Calculations on FeNiSi2 (P4/mmm) with SCAN yield a net moment of 0.36 μB/atom.
With r2SCAN, we obtain for TiV₂Mn₃ (#123) (on the lattice of TiNb2Mn3) (remark: doubtful) a net moment of 0.32 μB/atom.
With PBEsol, we obtain for Sr₂CrNbO₆ (#12) (at 6 GPa) (remark: not the ground state) a net moment of 0.30 μB/atom.
With MS-B86bl, we obtain for MnTiF6 (Fm-3m) (+2% uniaxial strain along [111]) a net moment of 0.62 μB/atom.
Calculations on TaZrCrRu (#99) (on the lattice of TaNbCrRu) with HSE06 yield a net moment of 0.21 μB/atom.
With AM05+SOC, we obtain for dicobalt boride (#140) a net moment of 0.64 μB/atom. Experiment gives it a saturation moment per atom of 0.507 μB (printed per 3d atom).
With LDA, we obtain for PdNi (#166) a net moment of 0.53 μB/atom.
Calculations on Cr3Ga (Fm-3m) with PBEsol yield a net moment of 0.69 μB/atom.